First-principles data

Task: estimate the DFT-PBEsol result for the point defect Pb(Cu) in AuCuO (#67) (1 out of 8) (remark: doubtful).
Answer: unit-cell edge length a 6.557 Å, b-axis length 6.752 Å and per-atom volume change ΔV/V0 4.407 %

Task: estimate the HSE06@PBE result for α-Sr₃P₂O₈ (#166).
Answer: computed maximum gap around the Fermi energy 7.446 eV and computed HOMO-LUMO gap 7.446 eV

Task: estimate the DFT-PBE result for the neutral point defect Oᵢ in ScGaN₂ (#166) (supercell size: 28 atoms).
Answer: maximum atomic displacement in the host lattice 0.572 Å

Task: estimate the DFT-PBEsol result for a neutral Sn vacancy in KSnP (P63mc) (24-atom cell) (remark: doubtful: the moment doesn't fit the electron count, so bands are partly filled on this k-mesh).
Answer: total magnetization of the cell 0.889 μ_B and largest atomic spin magnetic moment 0.102 μ_B

Task: estimate the PET-OMAD-S+D3(BJ) (machine-learned potential) result for the point defect Zr(Ti) in Ba₂TiSnO₆ (#38) (1 out of 4).
Answer: substitutional energy -0.91 eV

Task: estimate the DFT-HSE06 result for Sc₄In₃N₇ (#12).
Answer: computed maximum gap around the Fermi energy 1.547 eV and computed HOMO-LUMO gap 1.547 eV

Task: estimate the PET-OMAD-S+D3(BJ) (machine-learned potential) result for a nanosheet of CdI2-type SnSe₂ (2-layer-thick film).
Answer: cleavage energy Ecl 0.65 J/m²

Task: estimate the DFT-r2SCAN result for the neutral point defect V(N) (next to 1 Al, 3 In and 2 Sc) in Sc₂In₃AlN₆ (#6) (supercell size: 24 atoms).
Answer: average nearest-neighbor outward relaxation at the defect site 0.007 Å and maximum atomic displacement in the host lattice 0.152 Å